Simulation summary

1. a (111) superlattice of rock-salt MgO and ZnO, 2 and 2 cation planes in turn, stress-free, space group R-3m, pseudocubic axes a ≤ b ≤ c: LDA (remark: the same calculation in r2SCAN+rVV10 missed its lab check) soft-mode frequency along the a axis 239 1/cm, polar soft-mode frequency ω$_{SM}$ along b 239 1/cm, polar soft-mode frequency ω$_{SM}$ along c 239 1/cm, relative weight of the soft mode in the phonon part of the permittivity (E ∥ a) 0.30, proportion of the ionic dielectric response along b arising from the soft phonon 0.30, ratio of the soft-mode dielectric strength to the ionic permittivity along c 0.30
2. perovskite BaZrO$_3$:Al,Ta (1 Al_Zr + 1 Ta_Zr per 8 f.u.), lowest arrangement found, stress-free, space group Pm-3m, pseudocubic axes a ≤ b ≤ c: r2SCAN+rVV10 (remark: this method missed its lab check) soft-mode frequency along the a axis 124 1/cm, polar soft-mode frequency ω$_{SM}$ along b 124 1/cm, polar soft-mode frequency ω$_{SM}$ along c 124 1/cm, relative weight of the soft mode in the phonon part of the permittivity (E ∥ a) 0.54, proportion of the ionic dielectric response along b arising from the soft phonon 0.54, ratio of the soft-mode dielectric strength to the ionic permittivity along c 0.54